At the PBEsol on r2SCAN+rVV10 geometries level, the short-circuited TiN(111)/wz-Al$_{0.67}$Sc$_{0.33}$N(0001)/TiN(111) heterostructure with each electrode terminated by its Ti plane (8 cation planes thick, ordered alloy with zigzag chains of the rarer cation, rock-salt TiN strained to fit the film, abrupt single-domain model, with Nb in place of the metal of the electrode's first plane at its top interface, polarized toward the top interface) (remark: not checked against measurements; the electrode is strained by up to 5.6%) shows a shift of the top interface's electron barrier from the unmodified interface's of -0.12 eV.